- dissociation of adsorbed NH$_3$ into adsorbed NH$_2$ and H on Cl-precovered Mo(321) (7.2 Cl atoms per nm²), 1.11 nm² cell: RPBE//rev-vdW-DF2 E$_a$ from the adsorbed reactant 1.20 eV, E$_a$,rev (from separately adsorbed products) 1.60 eV, change in apparent activation energy relative to the clean surface, both measured from the gas phase 0.59 eV